Computed values

HISS predicts that the (001) surface of KAuI4 (space group P21/c) (20.3 Å film) has an electron affinity of 4.89 eV.
N12 predicts that a neutral vacancy on the S sublattice (next to 3 Cd and 1 Mg) in monoclinic Mg2Cd3HgS6 (space group No. 8) (36-atom cell) has a computed widest gap near the Fermi level of 1.606 eV and a computed gap between filled and empty levels of 1.606 eV.
DFT (LDA) predicts that a (11-20) slab of rhombohedral Sc2InS (space group No. 166) (3.5 Å film) has a density of states within about 0.2 eV of the Fermi level of 1.197 states/eV per atom.
DFT-PBEsol predicts that tetragonal Fe5AlSi4 (space group No. 123) has a bulk modulus of 243 GPa.
DFT-HSE06 predicts that the (100) surface of Ac4CoCl5 (space group Immm) (8.0 Å film) (remark: doubtful: this k-mesh is coarse for a metal) has an electron affinity of 2.32 eV.
MS0 gives hexagonal LaYSc6 (space group No. 187) a density of states within about 0.4 eV of the Fermi level of 1.578 states/eV per atom.
DFT (LDA) predicts that a (100) slab of orthorhombic ordered CdS0.5Se0.5 (space group No. 59) (3.9 Å film) (remark: doubtful: it includes the strain energy of another functional's geometry) has a surface energy of 0.64 J/m².
DFT-r2SCAN gives Ca-site Y in γ-calcium sulphate (space group No. 181) (1 in 6) a substitution energy of 2.18 eV.
r²SCAN+D3(BJ)-ATM predicts that a (100) slab of tetragonal Hf2PdCu2 (space group No. 127) (13.6 Å film) has a work function of 3.76 eV.
DFT-r2SCAN gives a neutral Be-on-Zn antisite (site 2 of 3) in rhombohedral Be2Zn3Se5 (space group No. 160) (40-atom cell) a computed widest gap near the Fermi level of 2.608 eV and a computed gap between filled and empty levels of 2.608 eV.
SevenNet-l3i5 (machine-learned potential) predicts that a (100) slab of orthorhombic HgP2 (space group No. 33) (9.8 Å film) has a surface energy of 0.17 J/m².
optB86b-vdW predicts that a (001) slab of monoclinic Zn2ZrF8 (space group No. 12) (12.8 Å film) has an electron affinity of 3.71 eV.
DFT-PBEsol predicts that a (0001) slab of rhombohedral HfPd3 (space group No. 166) (11.5 Å film) has a surface energy of 1.81 J/m².
DFT-r2SCAN predicts that a (110) slab of cubic ZrAuZn2 (space group No. 216) (6.8 Å film) has a work function of 4.23 eV.
DFT-r2SCAN predicts that a neutral Ru-on-La antisite in tetragonal SrLaRu2Ge2 (space group No. 99) (24-atom cell) has a density of states within about 0.4 eV of the Fermi level of 0.703 states/eV per atom.
DFT-HSE06 gives monoclinic CuAg2TaSSe3 (space group No. 8) (remark: doubtful: it includes the strain energy of another functional's geometry) an energy of mixing from Ag3TaSSe3 and Cu3TaSSe3 in the R3m structure of -5.397 meV/atom.
PET-OMat-S (machine-learned potential) gives Ag-site In (14-fold site) in tetragonal Ca2ScAg3 (space group No. 123) (1 in 12) a substitution energy of -0.14 eV.
DFT-HSE06 predicts that a neutral native Fe interstitial in orthorhombic FeSb4 (space group No. 20) (30-atom cell, Fe-rich) has a formation energy of 2.94 eV.
r²SCAN+rVV10 gives Mn2Fe3Pt2Ni3 (space group P4mm) (remark: not the ground state) a density of states within about 0.2 eV of the Fermi level of 0.732 states/eV per atom, a spin polarisation near the Fermi level of -57.77 % and a largest spin moment on one atom of 4.068 μB.
MS-PBEl gives trigonal Pd2SbTe3 (space group No. 147) a density of states within about 0.4 eV of the Fermi level of 0.461 states/eV per atom.
DFT-r2SCAN predicts that monoclinic Ba5SrSO5 (space group No. 8) has a formation energy of -2.66 eV per atom.
DFT-r2SCAN gives a neutral La-on-Ba antisite (8-fold site) in Ba3LaAu4 (space group P4/mmm) (32-atom cell) a density of states within about 0.4 eV of the Fermi level of 0.742 states/eV per atom.
r²SCAN+rVV10 gives tetragonal HfNi2Si2 (space group No. 139) a density of states within about 0.4 eV of the Fermi level of 0.535 states/eV per atom.
DFT-HSE06 predicts that orthorhombic Ti2WAl9 (space group No. 69) has a density of states within about 0.4 eV of the Fermi level of 0.226 states/eV per atom and an energy of mixing from TiAl3 and WAl3 in the I4/mmm structure of -51.69 meV/atom.